Computed values

crystal	symmetry	system	functional	calculated smallest valence-to-conduction band gap at the same k-point [eV]
SnPbSeTe	-	sheet	HSE06@PBE	0.742
Ca2TiZrO6	P4/mmm	at 2 GPa	HSE	4.051